Simulation summary

Calculations on rhombohedral In2O6SnZn in R3 (calculated at 300 K) with r²SCAN yield a median heat-carrier MFP of 59 nm, a median group velocity of heat-carrying phonons of 2.9 km s⁻¹ and a median heat-carrier lifetime of 16 ps.
Calculations on double perovskite Ba2CaO6Te (calculated at 600 K) with r²SCAN yield a median heat-carrier MFP of 3.5 nm, a median group velocity of heat-carrying phonons of 2.8 km s⁻¹ and a median heat-carrier lifetime of 1.5 ps.
With r²SCAN, we obtain for rhombohedral ordered Mg2Sn0.5Ge0.5 in R-3m (calculated at 300 K) a median heat-carrier MFP of 23 nm, a median group velocity of heat-carrying phonons of 2.6 km s⁻¹ and a median heat-carrier lifetime of 9.5 ps.
With r²SCAN, we obtain for monoclinic B2Dy2Na2O10Te in P21/c (calculated at 300 K) a median heat-carrier MFP of 32 nm, a median group velocity of heat-carrying phonons of 2.7 km s⁻¹ and a median heat-carrier lifetime of 9.8 ps.
With r²SCAN, we obtain for monoclinic AlCuSSe in Cc (calculated at 300 K) a median heat-carrier MFP of 170 nm, a median group velocity of heat-carrying phonons of 2.6 km s⁻¹ and a median heat-carrier lifetime of 58 ps.
With r²SCAN, we obtain for LiHoO2 in P21/c (at 600 K) a median heat-carrier MFP of 19 nm, a median group velocity of heat-carrying phonons of 2.7 km s⁻¹ and a median heat-carrier lifetime of 6.4 ps.
With r²SCAN, we obtain for monoclinic Al2O4Sr in P21 (calculated at 600 K) a median heat-carrier MFP of 11 nm, a median group velocity of heat-carrying phonons of 3.0 km s⁻¹ and a median heat-carrier lifetime of 3.2 ps.
With r2SCAN+rVV10, we obtain for rhombohedral Br9Cs3Y2 in R-3c (calculated at 300 K) a median heat-carrier MFP of 4.6 nm, a median group velocity of heat-carrying phonons of 1.2 km s⁻¹ and a median heat-carrier lifetime of 3.5 ps.
Calculations on rhombohedral Pr4S12Si3 in R3c (calculated at 600 K) with r²SCAN yield a median heat-carrier MFP of 2.3 nm, a median group velocity of heat-carrying phonons of 1.6 km s⁻¹ and a median heat-carrier lifetime of 1.5 ps.
Calculations on BaPdRhO6 in P312 (at 600 K) with r²SCAN yield a median heat-carrier MFP of 5.6 nm, a median group velocity of heat-carrying phonons of 2.6 km s⁻¹ and a median heat-carrier lifetime of 2.6 ps.
Calculations on hexagonal Ba2CuP3Zn2 in P63/mmc (calculated at 300 K) with r²SCAN yield a median heat-carrier MFP of 40 nm, a median group velocity of heat-carrying phonons of 2.3 km s⁻¹ and a median heat-carrier lifetime of 14 ps.
Calculations on tetragonal Cu2MgSiTe4 in I-42m (calculated at 300 K) with r2SCAN+rVV10 yield a median heat-carrier MFP of 110 nm, a median group velocity of heat-carrying phonons of 1.9 km s⁻¹ and a median heat-carrier lifetime of 52 ps.
With r2SCAN+rVV10, we obtain for orthorhombic BaCl4Zn in Pbcn (calculated at 300 K) a median heat-carrier MFP of 8.5 nm, a median group velocity of heat-carrying phonons of 1.5 km s⁻¹ and a median heat-carrier lifetime of 4.9 ps.
Calculations on monoclinic ordered Mg0.25Zn0.75O in Cm (calculated at 300 K) with r²SCAN yield a median heat-carrier MFP of 120 nm, a median group velocity of heat-carrying phonons of 2.8 km s⁻¹ and a median heat-carrier lifetime of 39 ps.
With r²SCAN, we obtain for alpha-S3Tb2 (calculated at 600 K) a median heat-carrier MFP of 10 nm, a median group velocity of heat-carrying phonons of 2.3 km s⁻¹ and a median heat-carrier lifetime of 3.8 ps.
Calculations on monoclinic Ca2K3O6U in C2/m (calculated at 600 K) with r2SCAN+U yield a median heat-carrier MFP of 12 nm, a median group velocity of heat-carrying phonons of 2.9 km s⁻¹ and a median heat-carrier lifetime of 4.0 ps.